Compound	Space group	Case	Functional	Remark	Result
clean (100) surface of TiN	-	O atom (bonded to C and Si) of intact adsorbed Si(OEt)4, adsorbed at an areal density of 0.86/nm²	r2SCAN on r2SCAN+rVV10 geometries	-	Bader effective charge of oxygen in the ground state -1.39 e
Si3N4(0001) (β phase, NH2: 6.0 nm⁻², NH: 6.0 nm⁻²)	-	C atom (in C8H20N3W; bonded to 3 H and C; one of 6 alike) of the adsorbed product of the step N-W(NtBu)2(NMe2)* + NH3 → N-W(NtBu)2(NH2)* + HNMe2 (earlier: W(NtBu)2(NMe2)2 binds at N-H and loses NMe2 as HNMe2), adsorbed at an areal density of 0.67/nm²	PBEsol ΔSCF on r2SCAN+rVV10 geometries	its lab check passed, but had no case like this; the product may have lower forms	C 1s binding energy (referenced to the vacuum level of the adsorbate-free surface, calibrated to one measured line) 288.95 eV
pristine anatase TiO2(101)	-	etch step SF4(g) → F (on 1 Ti) + SF3 (on 1 O) (SF4 breaking its S-F bond), simulation box with 1.16 nm² in-plane area	r2SCAN+rVV10	not checked against measurements; the adsorbed state has already changed a bond	energy of adsorption before reaction (negative = favourable) -1.14 eV
hexagonal lanthanum sesquioxide	-	N-Si pair (N(O)–Si(La)), charge +3, at a 4-fold site of O, C1 symmetry, local vibrational mode: the 5th highest of 5, shared by the defect's N and Si	r2SCAN	its lab check passed, but had no case like this	harmonic ¹⁴N → ¹⁵N isotope shift for the defect N atom -14.0 1/cm; ²⁸Si→³⁰Si isotope shift of the harmonic frequency for the defect's Si atom -5.6 1/cm
HNMe2 adsorbed on 4H-SiC(000-1), with one H on each top C atom	-	molecular adsorption, coverage 1.02 nm⁻²	r2SCAN+rVV10	not checked against measurements	adsorption energy (negative if bound) -0.31 eV
bare α-Al2O3(0001)	-	adsorbed product of the step BCl3 → BCl2* + Cl*, coverage 0.73 per nm²	r2SCAN on r2SCAN+rVV10 geometries	the product may have lower forms	adsorbate-induced vacuum level shift relative to the adsorbate-free surface 0.20 eV
InGaZnO4 (amorphous, quench rate = 3 K/ps)	-	12 O atoms (those within 4 Å of the defect) at an O vacancy (charge 0; the missing O was bonded to 1 In, 1 Ga and 1 Zn; nearest metals Zn at 1.5 Å, In at 1.6 Å, Ga at 2.6 Å, Ga at 3.3 Å and In at 3.7 Å)	r2SCAN	not checked against measurements; a learned potential made the glass	initial-state ⟨EB(defect) − EB(no defect)⟩ for the O 1s level of the same atoms -0.14 eV
O3 adsorbed on amorphous Ta2O5 with 4.7 OH per nm²	-	coverage 0.79 per nm², intact	RPBE-D3//r2SCAN+rVV10	not checked against measurements; the gap nearly closes, so it's sensitive to the cell and method; one small patch, and a learned potential made the glass; the surface is metastable, as it has a lower form	adsorption energy (negative if bound) -0.35 eV
α-cristobalite SiO2(101) with 4.9 single silanols per nm²	-	etch step (*NH)SiF2(CH3) + HF(g) + NH3(g) → *NH2 + NH3(g) + SiF3(CH3)(g) (HF breaking the last Si-N back bond, with NH3 as the proton's relay), 1.63 nm² cell	HSE06-D3(BJ)//r2SCAN+rVV10 with a ωB97M-V cluster correction	not checked against measurements; a better way to the gas may need less	energy required to desorb both gaseous products 0.82 eV
wurtzite aluminium nitride	-	Hf-S pair (Hf(Al)–S(N)), charge 0, spin 1, about C3v symmetry, nucleus: Al with 4 N at 1.86 to 1.96 Å, 2.78 Å from the atom with the most spin, mean of 3 alike	HSE06	-	quadrupole coupling constant CQ(²⁷Al) -4.37 MHz; EFG asymmetry parameter η 0.75; N↑ − N↓ in the atom's Voronoi cell 0.044 electrons; PAW-sphere s spin population of the atom 0.001 electrons; p-orbital spin population in the atom's PAW sphere 0.002 electrons; d contribution to the site's PAW-sphere spin magnetisation 0.011 electrons
the reaction SiH4* → SiH3* + H* on Ir(211) precovered with 1.6 acac per nm²	-	1.82 nm² cell, acac: acetylacetonate	harmonic transition-state theory on r2SCAN+rVV10//rev-vdW-DF2	the same calculation in rev-vdW-DF2 missed its lab check on clean surfaces' barriers; the layer rearranges into a lower form than its reference; it may split as it lands; the layer has a lower arrangement that the search missed; counts from the reactant's rearranged layer; the search may have missed a lower arrangement of the layer; the saddle is mainly another motion than the bond's breaking; further bonds break past the saddle	base-10 logarithm of the forward reaction rate constant in s⁻¹ at 200 °C 7.8; base-10 logarithm of the forward reaction rate constant in s⁻¹ at 300 °C 8.4; base-10 logarithm of the forward reaction rate constant in s⁻¹ at 400 °C 8.8
Ga2O3 in the amorphous state	-	O atom (bonded to 3 Ga at 1.86 to 1.98 Å), quenched structure 8, no defects	LAK on r2SCAN geometries	such values missed their lab check; a learned potential made the glass	¹⁷O quadrupolar coupling constant C_Q 3.91 MHz
reaction Ru(chd)(CO)2* → Ru(chd)(CO)* + CO* on Al/Ru-terminated RuAl(110)	-	chd: 1,3-cyclohexadiene	r2SCAN+rVV10//rev-vdW-DF2	this method puts whole depositions too far uphill; the slab's lower magnetic state isn't used	energy change of the surface reaction, each species adsorbed on its own -0.41 eV
deprotonation of aqueous [Ru(C3H4N2)2(H2O)4]³⁺ to give [Ru(C3H4N2)2(OH)(H2O)3]²⁺ and H⁺	-	ligand, in any protonation state: pyrazole	r2SCAN-D4/SMD//B3LYP-D4 with no outer waters and a literature proton hydration energy	the same calculation in ωB97M-V/SMD missed its lab check; the method's mean absolute error on like measurements is 4.0 log units	acid dissociation constant (pKa) at 25 °C -6.2
amorphous-phase Ti72Al18C10	-	quenched from the melt, no thermal motion	r2SCAN + Kubo-Greenwood on PBEsol geometries	this method missed its lab check on glasses; a learned potential made the glass	residual resistivity 198 μΩ-cm
bilayer of GaSe-type GaInSe2 (Se-In-Ga-Se from the bottom) on SnSe2 sliding from AbC AccA to AbC BaaB stacking	-	stacking listed bottom to top, anions in uppercase, layers strained to a common in-plane lattice constant	rev-vdW-DF2	not checked against measurements; sensitive to the choice of valence shells	interlayer binding energy (in AbC AccA stacking) 17.04 meV/Å²; activation energy for interlayer sliding from AbC AccA stacking 22.56 meV per unit cell; sliding barrier per area out of AbC AccA stacking 1.738 meV/Å^2; per-cell sliding energy barrier out of AbC BaaB stacking 11.75 meV per unit cell; peak shear stress between the layers when sliding away from AbC AccA stacking 344 MPa
gas-phase reaction SiI2(CH3)2 + HI → SiI3CH3 + CH4	-	-	ωB97X-D3(BJ)	-	reacting Si-C bond length in reactant 1 1.85 Å; Mayer bond order of the first reactant's reacting silicon–carbon bond 1.18; q(Si) (Hirshfeld, reactant 1) 0.30 e; reacting H-I bond distance in reactant 2 1.61 Å; second-reactant Mayer bond order for the H–I bond that undergoes reaction 0.99
Ge_Cu at the (101)[010] symmetric tilt grain boundary in θ-CuAl2	-	0.92 nm² per solute atom	RPBE	not checked against measurements; a lower structure of the clean boundary exists	E_seg at the most stable segregation site, relative to a substitutional site in bulk CuAl2 (negative if bound) -0.07 eV
subsurface O interstitial in Ru(0001)	-	oxygen overlayer of 15.7 atoms/nm² (9 per cell), most loosely bound atom at its most stable interstitial site 2.15–4.3 Å deep, others left adsorbed	rev-vdW-DF2	this method missed its lab check on pure metals	relative energy (on-surface oxygen taken as zero) 2.74 eV
wurtzite GaN	P63mc	Mn on Ga's site next to Si on Ga's site, in its lowest form at each charge	DD-r2SCAN	not checked against measurements	lowest eigenvalue of the elastic dipole tensor in charge state 0 (positive for lattice expansion) -2.3 eV; intermediate eigenvalue of the elastic dipole tensor in charge state 0 (positive for lattice expansion) -1.7 eV; maximum eigenvalue of the elastic dipole tensor Pij for q = 0 (positive = expansive) -0.2 eV
transition state 2 of the SiF3-Ge(GeH3)3 + OH⁻ reaction in aqueous solution (Si–Ge scission, cluster model of SiGe)	-	3 further explicit waters, etchant at 1 mol/L, associative path; at this point: Si-Ge breaks	B3LYP-D4/C-PCM	-	Si–Ge(leaving group) distance 3.202 Å; imaginary-mode frequency νi (magnitude) 58 1/cm
Al0.75Sc0.25N (wurtzite), O content 6.25% of anion sites, compensating cation vacancies 2.08% of cation sites	-	uniform switching path through layered-hexagonal, (0001) film, ε_biax = 0%, one quasirandom Al35Sc12N45O3 cell	r2SCAN	the same calculation in r2SCAN+rVV10 missed its lab check; real films switch at far lower fields	intrinsic coercive field from the maximum slope of the switching path, forward 28.7 MV/cm; intrinsic Ec from the steepest slope of the path (backward) 27.2 MV/cm
monoclinic ZrO2	P21/c	Nb on Zr's site next to interstitial H, charge -1, spin 1/2, about C1 symmetry, nucleus: O with 3 Zr at 2.15 to 2.20 Å, 1 H at 2.26 Å and 1 Nb at 2.26 Å, 2.26 Å from the atom with the most spin	HSE06	-	¹⁷O A_iso 2.34 MHz; axial component of the ¹⁷O hyperfine tensor, (A∥ − A_iso)/2 -2.12 MHz; N↑ − N↓ in the atom's Voronoi cell 0.015 electrons; p-orbital spin population in the atom's PAW sphere -0.001 electrons
HfO2(-111) (monoclinic, hydroxylated, 2.3 terminal OH nm⁻² + 2.3 bridging OH nm⁻²)	-	surface Hf atom (bonded to 6 O, and to Cl of the adsorbate; 2.0 Å below the adsorbate-free surface's top heavy atom; one of 3 alike) beside the adsorbed product of the step O-H* + WCl5 → O-WCl4* + HCl, adsorbed at an areal density of 0.76/nm²	r2SCAN ΔSCF on r2SCAN+rVV10 geometries	its lab check passed, but had no case like this; the product may have lower forms; less sure for a transition metal in a compound	XPS chemical shift of Hf 4f7/2 from the substrate component 0.22 eV; initial-state contribution to the Hf 4f7/2 core-level shift relative to the substrate peak 0.26 eV; Hf 4f7/2 core-level shift from the substrate line (final-state part only) -0.04 eV